DFT results

crystal  space group  theory  result
Ra2AmIrO6  Fm-3m  r2SCAN  electric field gradient Vzz at Ra 0.00 ×10²¹ V/m²; electric field gradient Vzz at Am 0.00 ×10²¹ V/m²; electric field gradient Vzz at Ir 0.00 ×10²¹ V/m²; electric field gradient Vzz at O 7.60 ×10²¹ V/m²; O-site field-gradient asymmetry parameter 0.00; magnitude of e²qQ/h at the O site 4.70 MHz
RbCu2BrCl2  P21/m  r2SCAN+rVV10 shifted to the HSE06 gap  n(589 nm) at 38° from c 1.89; refractive index n along [010] at λ = 589 nm 1.89; refractive index at 589 nm for light polarized at 18° to a 1.91
Sr3Mg2Bi4  C2/m  r2SCAN+rVV10  bulk elastic modulus 34 GPa
SrAg2SnGe  I4mm  r2SCAN  reflectivity at 450 nm 49 %; reflectivity at 550 nm 43 %; reflectivity at 633 nm 36 %; reflectivity at 650 nm 35 %
Hf2Zr4C3S3  C2/c  r2SCAN  resistivity × MFP, worst axis 60.7 ×10⁻¹⁶ Ω m²
Sc6As2PSe3  C2/m  r2SCAN  spectral width of the hyperbolic regime 0.00 eV; average interband contribution to Im(ε) in the 800–2500 nm range 5.6
Zr4Mn7Ge6  Im-3m  r2SCAN  local magnetic moment on Zr -0.25 μB; local magnetic moment on Ge -0.05 μB
Y2ZrIr4Ge3  P-4m2  r2SCAN  closest Ir–Ge contact distance 2.43 Å; closest Zr–Ir contact distance 2.64 Å; closest Y–Ge contact distance 3.12 Å